Calculated properties

r2SCAN+rVV10 predicts that HgGeTe (space group #44) has a shear modulus of 12 GPa and a Young's modulus of 34 GPa.
RPBE predicts that Ti6GaGe (space group #187) has an adsorption energy of H by RPBE of -1.138 eV.
r2SCAN gives the (110) surface of TiGaAl2 (space group I4/mmm) a work function of 4.17 eV.
DD-RSH-CAM with spin-orbit coupling predicts that LiGeSbSe3 (space group #156) has a calculated band gap of 0.76 eV.
r2SCAN, initial state alone predicts that Nd3BiO6 (space group #206) (element: O) has a mean initial-state estimate of the O 1s binding energy of 526.94 eV and a range of the initial-state estimates of O 1s over the sites of 0.00 eV.
r2SCAN predicts that MgPd2In3 (space group Fd-3m) has a bulk modulus of 73 GPa.
RPBE gives Pd4Pt4Ag (301) (space group #139) (slab: large) an adsorption energy of H by RPBE of -0.51 eV, an adsorption energy of CO by RPBE of -1.659 eV and an adsorption energy of H less that of CO by RPBE of 1.15 eV.
r2SCAN+rVV10 predicts that niobium trisulfide-I has a formation energy of -0.95 eV per atom.